Computed values

LiMgVO4 (#74) by r2SCAN+U -> magnetic moment per atom 0.00 Bohr magnetons per atom
Cs2Rb2Mg3Br4Cl6 (#64) by r2SCAN -> magnetic moment per atom 0.00 Bohr magnetons per atom
Na3In2Hf4N8F (#156) by HSE06 -> magnetic moment per atom 0.00 Bohr magnetons per atom
Pt4ZnSi3 (#146) by PBEsol -> magnetic moment per atom 0.00 Bohr magnetons per atom
ordered Mg0.125Cd0.875Te2 (#148) by r2SCAN+rVV10 -> magnetic moment per atom 0.00 Bohr magnetons per atom
CdZnGa3As3S2 (#8) by r2SCAN -> magnetic moment per atom 0.00 Bohr magnetons per atom
Y3InN4 (#139) by r2SCAN -> magnetic moment per atom 0.00 Bohr magnetons per atom
ZrRuIrIn (F-43m) by r2SCAN+rVV10 -> magnetic moment per atom 0.00 Bohr magnetons per atom
ZrAt2 (#194) by HSE06+D3 -> magnetic moment per atom 0.00 Bohr magnetons per atom
Li2In2AlGe2As (#9) by r2SCAN -> magnetic moment per atom 0.00 Bohr magnetons per atom
Cs2Cl (#164) by vdW-DF3-opt2 -> magnetic moment per atom 0.00 Bohr magnetons per atom
ordered Mg0.5Cd0.5S (#122) by HSE06 -> magnetic moment per atom 0.00 Bohr magnetons per atom
Cs2Rb2K2O (#142) by r2SCAN -> magnetic moment per atom 0.00 Bohr magnetons per atom
La4Al3 (#191) by r2SCAN -> magnetic moment per atom 0.00 Bohr magnetons per atom
Y4ZrN3Cl4 (#166) by r2SCAN+D4 -> magnetic moment per atom 0.00 Bohr magnetons per atom
ScNb2O2N3 (#63) by r2SCAN -> magnetic moment per atom 0.00 Bohr magnetons per atom
MgZnGe2P4 (#82) by r2SCAN+rVV10 -> magnetic moment per atom 0.00 Bohr magnetons per atom
Ti3TcZn (I4mm) by r2SCAN -> magnetic moment per atom 0.00 Bohr magnetons per atom
Ra3Bi4O12 (#123) by PBEsol -> magnetic moment per atom 0.00 Bohr magnetons per atom
GeMo2O6 (#136) by r2SCAN+rVV10 -> magnetic moment per atom 0.00 Bohr magnetons per atom
WC-type hafnium monosulfide (#187) by r2SCAN -> magnetic moment per atom 0.00 Bohr magnetons per atom
Ca2YTe3 (#164) by r2SCAN -> magnetic moment per atom 0.00 Bohr magnetons per atom
Ba3Bi4O12 (#229) by PBEsol -> magnetic moment per atom 0.00 Bohr magnetons per atom
Re3CoOs (#51) by r2SCAN (remark: the magnetic order is undecided) -> magnetic moment per atom 0.06 Bohr magnetons per atom
strontium gallate (#59) by r2SCAN -> magnetic moment per atom 0.00 Bohr magnetons per atom
Cu2GaBS4 (#33) by r2SCAN -> magnetic moment per atom 0.00 Bohr magnetons per atom
MgAl7O (#129) by r2SCAN -> magnetic moment per atom 0.00 Bohr magnetons per atom
Ti2PTe2 (R-3m) by r2SCAN+rVV10 -> magnetic moment per atom 0.00 Bohr magnetons per atom
LiMgHfB6 (#187) by r2SCAN -> magnetic moment per atom 0.00 Bohr magnetons per atom
V2Mo2O11 (R-3m) by r2SCAN+rVV10 -> magnetic moment per atom 0.00 Bohr magnetons per atom
SmNbO4 (C2/c) by r2SCAN (remark: 4f moments left out) -> magnetic moment per atom 0.00 Bohr magnetons per atom
AgGaAl2Sb2Te2 (#115) by r2SCAN+rVV10 -> magnetic moment per atom 0.00 Bohr magnetons per atom